| Crystal | Symmetry | Case | Functional | Remark | Result | experiment |
|---|---|---|---|---|---|---|
| UAsS | I4/mmm, no. 139 | - | r²SCAN | - | DOS near E_F (about ±0.2 eV) 0.937 states/eV per atom; spin polarization around the Fermi energy 77.09 %; maximum local spin moment 2.341 μB | UAsS (P4/nmm): ordered moment = 1.14 μB (for U, neutron diffraction) |
| C₁₈H₁₀I₂N₂ | P2₁/c, no. 14 | - | SCAN | - | conduction-band effective mass 3.06 m_e | - |
| CrReO₆ (chromium rhenium oxide) | P4/mmm, no. 123 | - | CHGNet 0.3.0 (machine-learned potential) | - | VRH shear modulus G 80.24 GPa; Hill-averaged Young's modulus 205.1 GPa; elastic tensor component C11 448.3 GPa; elastic tensor component C12 43.56 GPa; elastic tensor component C13 25.53 GPa; elastic tensor component C33 318.8 GPa | - |
| tantalum phosphide | I4₁md, no. 109 | - | LDA | - | VRH shear modulus G 125.7 GPa; Hill-averaged Young's modulus 318.5 GPa; elastic tensor component C11 383.6 GPa; elastic tensor component C12 191.3 GPa; elastic tensor component C13 152.9 GPa; elastic tensor component C33 312.1 GPa | - |
| Pd₂AgSn intermetallic | Pmmm, no. 47 | - | r²SCAN | - | reflectance R at λ = 589 nm 62.38 %; refractive index n (λ = 589 nm) 2.225; extinction coefficient at 589 nm 3.641; refractive index n (λ = 193 nm) 1.358; extinction coefficient at 193 nm 1.651 | - |
| Pb₅Se₅Te | C2/m, no. 12 | - | MS-PBEl | - | DOS near E_F (about ±0.4 eV) 0.560 states/eV per atom | - |
| C₄H₁₂Cl₆O₄Ta₂ | P1̄, no. 2 | - | HSE06+D3 | - | calculated E_g^dir 4.644 eV | - |
| C₂Cl₄N₃P | Cmcm, no. 63 | at 1 GPa | LDA | - | hole conductivity effective mass (directional harmonic mean) 1.354 m_e | - |
| CF₃I | Cmce, no. 64 | at 0.5 GPa | rVV10 | - | hole conductivity effective mass (directional harmonic mean) 1.486 m_e | - |
| TaWCo6 | Pmm2 | - | GGA-PBEsol | - | ΔH_f -0.16 eV per atom | - |
| Zr₂V₃Mo₂ intermetallic | R3̄m, no. 166 | - | HSE06 | doubtful: this method may have relaxed the cell to another structure than the given one | V/N 16.1 A^3/atom | - |
| Pd₂AuTe₆ (palladium gold telluride) | P3̄1c, no. 163 | - | HSE06 | - | DOS near E_F (about ±0.4 eV) 0.444 states/eV per atom | - |
| Ba₂CuO₂F | R3̄m, no. 166 | - | HSE06 | - | lattice parameter a 4.180 Å; lattice parameter c 25.98 Å; crystal density 4.931 g/cm³; average nearest-neighbor distance ⟨d_NN⟩ 2.243 Å | - |
| TiFeN (titanium iron nitride) | P4/nmm, no. 129 | spins up-down-up-down | GGA-PBEsol | - | magnetic moment 0.00 μB per atom | - |
| ZnB2C8N8 | P-3m1 | - | rev-vdW-DF2 | - | bulk elastic modulus 21 GPa | - |
| ordered Hf₀.₂₅Ti₀.₇₅Se₂ | C2/m, no. 12 | +1.5% biaxial strain in the (001) plane, other dimensions held | r²SCAN | - | E(ε) − E(0) 3.442 meV atom⁻¹; avg. in-plane stress (+ = tension) 1.801 GPa | - |
| CaScCu₂Ge₂ (calcium scandium copper germanide) | P3̄m1, no. 164 | - | GGA-PBEsol | - | ΔH_f -0.60 eV per atom | - |
| C18H14O2Se2 | P-1 | +1.5% biaxial strain in the (010) plane | rVV10 | - | V/N 10.9 A^3/atom | - |
| Sc4AsSe3 | Cmmm | - | r²SCAN+rVV10 | doubtful: it includes the strain energy of another functional's geometry | ΔH_f -1.82 eV per atom | - |
| C2As4O4Se3 | C2/c | - | r²SCAN+D4 | without LO-TO splitting | highest Γ-point phonon frequency 1476 cm-1 | - |
| SrHg2InBi | C2/m | -1% biaxial strain in the (010) plane | BEEF-vdW | - | E(ε) − E(0) 0.751 meV atom⁻¹; avg. in-plane stress (+ = tension) -0.388 GPa | - |
| C₄O₂S₄ | P2₁/c, no. 14 | at 1 GPa | HSE06+D3 | - | first-shell O bond distance (max.) 1.210 Å; ΔV/V -9.428 % | - |
| MgZn3S2Te2 | R3m | - | HSE06 | - | calculated E_g^dir 1.421 eV | - |
| Au₈In intermetallic | I4/mmm, no. 139 | -1.5% uniaxial strain along [110] | r²SCAN | - | calculated energy gap 0.00 eV | - |
| MnGa₂Al₆ intermetallic | P6̄2m, no. 189 | +2% uniaxial strain along [0001], other dimensions held | BLYP | doubtful | DOS near E_F (about ±0.2 eV) 0.348 states/eV per atom | - |
| InGa₇Se₇S | P3m1, no. 156 | - | HSE06@PBE | - | calculated E_g^dir 1.613 eV | - |
| NbCu2CoAl2 | Pmma | +1% uniaxial strain along [010] | r²SCAN+rVV10 | - | DOS near E_F (about ±0.4 eV) 0.538 states/eV per atom; E(ε) − E(0) 0.494 meV atom⁻¹; uniaxial tensile stress (negative in compression) 0.770 GPa | - |
| IrNi₇Ge₄ (iridium nickel germanide) | P3̄m1, no. 164 | - | optB88-vdW | doubtful: it includes the strain energy of another functional's geometry | ΔH_f -0.20 eV per atom | - |
| Fe₃Co₂Sn₃ intermetallic | R3m, no. 160 | at 3 GPa | AM05 | - | magnetic moment 0.80 μB per atom | - |
| cesium plutonyl chloride | C2/m, no. 12 | - | TASK | - | magnetic moment 0.22 μB per atom | - |
| WMoPAs₃ | Cm, no. 8 | - | HSE06 | - | ΔH_f -0.29 eV per atom | - |
| HfMo₂VO₈ (hafnium molybdenum vanadium oxide) | C222, no. 21 | - | PET-OMat-S (machine-learned potential) | not the ground state | bulk elastic modulus 172 GPa | - |